First-principles data

We ran DFT (LDA) on monolayer NbOI2 in the NbOI2-type structure (+2% strain on the halogen-bridged axis, other lattice vector held, relaxed from a polar initial guess) (remark: the same calculation in r2SCAN+rVV10 missed its lab check; it has no polar well) and found that its polar metal displacement d_M along the metal–oxygen chain is 0.000 Å.